Computed values

compound & space group & case & functional & remark & result & lab value \\
\hline
GaAl$_2$N$_3$ & P3m1 & neutral vacancy on the nitrogen sublattice (next to 1 Al and 3 Ga), periodic cell with 24 atoms & hybrid DFT (HSE06) & doubtful & net spin magnetization integrated over the cell 0.500 μB; maximum spin magnetic moment on a single atom 0.073 μB & - \\
ZrSnS$_4$ & - & gallium on the tin site in a sheet, 25% Ga doping & DFT (PBEsol) & - & E$_{vac}$ − E$_F$ 6.7 eV & - \\
SrCd$_2$Sb$_2$ & - & (11$\bar{2}$0) thin film, thickness ≈ 9 Å, P substituted for the outermost Sb & DFT (r2SCAN) & - & ionization potential 3.8 eV & - \\
NbWC & P3m1 & - & DFT (PBEsol) & - & elastic-constant Debye temperature T$_D$ 507.5 K & - \\
NaCl-type sodium iodide & - & - & DFT (PBEsol) & - & cell length a 6.403 Å; density ρ 3.792 g/cm³; mean nearest-neighbour (NN) spacing 3.202 Å; Na–neighbour distance averaged over the 6 closest atoms 3.202 Å & a = 6.46 Å (rock-salt (B1), 298 K), density = 3.67 g/cm³ (nominal density) \\
Mo$_2$V$_2$SeTe$_7$ & P3m1 & neutral vacancy on the molybdenum sublattice (site 1 of 2), 36-atom supercell, referenced to the pure elements & r²SCAN+rVV10 & - & formation enthalpy 3.8 eV & - \\
HfMoN2 & P-6m2 & neutral N vacancy (next to 3 Hf and 2 Mo), 32-atom cell, from the pure elements & PET-OMat-S (machine-learned potential) & - & formation enthalpy 2.5 eV & - \\
bismuth telluride & R$\bar{3}$m & 2D sheet, 1L & PBE+D3(BJ) & - & electron affinity 4.3 eV & Bi2Te3 (R-3m): electron affinity = 5.2 eV \\
wurtzite BP & P63mc & (10-10) surface, 8.3 Å film & PET-OMat-S (machine-learned potential) & - & γ$_{surf}$ 1.6 J/m2 & - \\
beta-PbO & Pbcm & sheet, 1 layer & r²SCAN+D3(BJ) & - & heat of formation -1.2 eV per atom & - \\
Ru$_3$Ir$_5$ & Amm2 & copper on the ruthenium site (site 1 of 3), 16.7% Cu doping & DFT (r2SCAN) & - & mean density of states in a window of roughly ±0.4 eV centred on E$_F$ 0.937 states/eV per atom & - \\
orthorhombic tridymite (silica) & C222$_1$ & (110) facet, 13.1-Å-thick slab & DFT (PBEsol) & - & electron affinity 4.9 eV & SiO2 (phase not stated): electron affinity = 0.9 eV \\
LiGaGe & P63mc & (11-20) surface, 6.3 Å film & DFT-LDA & doubtful: it includes the strain energy of another functional's geometry & γ$_{surf}$ 0.9 J/m2 & - \\
Sc$_3$In$_2$GaN$_6$ & R3 & - & DFT (PBE) & - & average volume per atom 14 Å^3/atom & - \\
ordered AlP$_{0.5}$Sb$_{0.5}$ & P$\bar{4}$m2 & zinc on the aluminum site, site fraction 1/16 & PET-OMat-S (machine-learned potential) & - & substitution energy 0.6 eV & - \\
alpha-beryllium sulfate & - & neutral vacancy on the beryllium sublattice, periodic cell with 30 atoms & DFT (PBE) & - & net spin magnetization integrated over the cell 2 μB; maximum spin magnetic moment on a single atom 0.294 μB & - \\
TiClF & P6$_3$/mmc & (11$\bar{2}$0) facet, 8.1-Å-thick slab & DFT (r2SCAN) & - & total magnetic moment per atom 0.3 μB/atom & - \\
Ga$_2$BAsSb$_2$ & Imm2 & (100) facet, 5.9-Å-thick slab & DFT (r2SCAN) & - & mean density of states in a window of roughly ±0.2 eV centred on E$_F$ 0.128 states/eV per atom & - \\
HfZrPtS6 & - & neutral S-on-Pt antisite in a sheet, 36-atom cell & DFT (PBE) & - & vertical height h between the lowest and highest atoms 3.001 Å; average displacement of first-nearest-neighbor atoms away from the defect site 0.072 Å; largest host-atom relaxation distance 0.226 Å & - \\
MgIn2TiN4 & P-6m2 & - & PET-OMAD-S (machine-learned potential) & - & elastic constant C$_{44}$ 80.60 GPa; VRH Poisson's ratio 0.352; v$_L$ (polycrystal) 6.257 km s⁻¹; v$_t$ (polycrystal) 2.988 km s⁻¹; elastic-constant Debye temperature T$_D$ 423.5 K & - \\
ordered Hf$_{0.5}$Ti$_{0.5}$O$_2$ & I$\bar{4}$m2 & neutral vacancy on the titanium sublattice, periodic cell with 30 atoms & DFT (PBEsol) & - & average displacement of first-nearest-neighbor atoms away from the defect site 0.175 Å; largest host-atom relaxation distance 0.828 Å & - \\
TaSiC2 & R3m & (11-20) surface, 8.0 Å film & DFT (PBEsol) & - & E$_{vac}$ − E$_F$ 4.2 eV & - \\
VSiC$_2$ & R3m & indium on the vanadium site, site fraction 1/7 & DFT (PBEsol) & - & cell length a 3.109 Å; lattice parameter c 15.99 Å; avg. dopant–NN distance (4 neighbors) 2.193 Å; relative variation of the volume per atom 2.461 % & - \\
Ce2IrFeSi2 & P-4m2 & - & DFT (r2SCAN) & doubtful & mean density of states in a window of roughly ±0.4 eV centred on E$_F$ 0.973 states/eV per atom; DOS spin polarization near E$_F$ 58.80 %; maximum spin magnetic moment on a single atom 0.802 μB & - \\